Formula & Space group & Theory & CBM effective mass [mₑ] \\
\hline
RbNbB2O6 & Pmn2_1, #31 & DFT (r2SCAN) & 1.23 \\
SrHfN2 & P4/nmm, #129 & DFT (r2SCAN) & 0.35 \\
MgCd2As2 & P-3m1 & DFT (r2SCAN) & 0.17 \\
La3Si6N11 & P4bm, #100 & DFT (r2SCAN) & 2.61 \\